Computed values

Compound	Symmetry	System	Theory	Remark	Result
monoclinic Ti3WGe4Si4	P2, #3	-	LDA	-	DOS within ~0.4 eV of E_F 0.390 states/eV per atom
MgLa2FeO6	R-3	neutral O interstitial, 40-atom cell, from the pure elements	r2SCAN	doubtful	E_form 1.5 eV
trigonal In5GaP4As2	P3m1, #156	-	HSE06	-	theoretical widest DOS gap near the Fermi level E_F 0.961 eV; theoretical gap between the highest occupied and lowest unoccupied levels 0.961 eV
triclinic Ta3WMo8	P1, #1	substitutional vanadium impurity at the Mo site (site 1 of 8), on 1 of 16 sublattice sites	PBEsol	-	DOS within ~0.4 eV of E_F 0.507 states/eV per atom
hexagonal La3AgSnSe7	P6_3, #173	substitutional As impurity at the Se site (As_Se) (site 2 of 3), on 1 of 14 sublattice sites	HSE06	doubtful: the run may have ended in a false, metastable or unconverged electronic or spin state	theoretical widest DOS gap near the Fermi level E_F 0.570 eV; theoretical gap between the highest occupied and lowest unoccupied levels 0.000 eV; net μ_spin per cell 0.000 μB; highest spin magnetic moment among all atomic sites 0.000 μB
trigonal CoCuSn2(10-10) surface	P-3m1, #164	thickness t = 3.4 Å	PBEsol	-	magnetic moment 0.2 μB per atom
monoclinic AsNbO4	P2_1, #4	neutral O vacancy (V_O) (site 2 of 4), simulation box of 24 atoms	HISS	-	theoretical widest DOS gap near the Fermi level E_F 2.618 eV; theoretical gap between the highest occupied and lowest unoccupied levels 2.618 eV
MgPtO3	R3c	In substituting for Mg, 1 in 8	SCAN	doubtful: the moment doesn't fit the electron count, so bands are partly filled on this k-mesh	theoretical widest DOS gap near the Fermi level E_F 1.555 eV; theoretical gap between the highest occupied and lowest unoccupied levels 0.000 eV